Calculated properties

crystal & symmetry & system & functional & remark & electron effective mass m* [m_0] & experiment \\
\hline
indium sesquioxide & Pbcn & - & LDA & - & 0.14 & In2O3 (cubic, Ia-3): electron mass 0.3 m_e \\
InSiO$_{3}$ & P$\bar{3}$1m & -2% uniaxial strain along [1-100] & PBEsol & - & 0.32 & - \\
Ba$_{2}$CuO$_{2}$F & R$\bar{3}$m & - & TASK & - & 1.23 & - \\
CsRbSn$_{2}$O$_{3}$ & R$\bar{3}$m & +3.6% shear strain between [1-100] and [0001] & HSE06 & - & 0.34 & - \\
NaLiWO$_{4}$ & I$\bar{4}$ & on the lattice of NaLiCrO4 & LAK & - & 0.98 & - \\
Al6Se5S & P3m1 & - & rev-vdW-DF2 & - & 0.45 & - \\
CsInBiH & P3m1 & - & r2SCAN & doubtful: the gap is so narrow that the bands may be inverted & 0.03 & - \\
Pb$_{4}$CdSe$_{2}$Te$_{3}$ & R3m & - & PBEsol & doubtful: the gap is so narrow that the bands may be inverted & 0.50 & - \\
Na$_{2}$Ge$_{4}$O$_{9}$ & Pca2$_{1}$ & - & PBEsol & - & 0.37 & - \\
Cs2TaOBr5 & I4mm & on the lattice of Cs2TaOCl5 & LDA & doubtful & 0.60 & - \\
Al$_{2}$SeS & - & atomically thin sheet & PBEsol & doubtful & 0.53 & - \\
Mg$_{2}$Pb$_{2}$SSe$_{3}$ & P3m1 & - & PBEsol & - & 0.65 & - \\
wurtz-stannite CZSiS & - & +3% uniaxial strain along [010] & PBEsol & - & 0.20 & - \\
rhombohedral S & R-3 & - & HSE06+D3 & - & 1.30 & - \\
BeZn$_{4}$Se$_{5}$ & I$\bar{4}$ & on the lattice of BeCd4Se5 & TASK & - & 0.17 & - \\
lead zirconate titanate 50/50 & P4/mmm & - & r2SCAN & doubtful & 0.82 & - \\
Pb$_{3}$Zn$_{2}$S$_{5}$ & I4/mmm & - & r2SCAN & - & 0.21 & - \\
WMoO$_{6}$ & - & atomically thin sheet & HSE12s & - & 0.52 & - \\
silver aluminum oxide & P6$_{3}$/mmc & - & PBEsol & - & 0.49 & - \\
La$_{2}$ScInO$_{6}$ & C2/m & - & r2SCAN & - & 1.36 & - \\
NaNCO & Cm & on the lattice of AgNCO & r2SCAN+rVV10 & - & 0.65 & - \\
rubidium hexafluorotantalate(V) & Cmme & at 2.5 GPa & rVV10 & doubtful & 8.98 & - \\
Ag$_{2}$ZnF$_{4}$ & I4/mmm & - & LDA & - & 0.37 & - \\
C$_{5}$H$_{9}$NO$_{6}$S & P$\bar{1}$ & - & HSE06+D3 & doubtful & 4.00 & - \\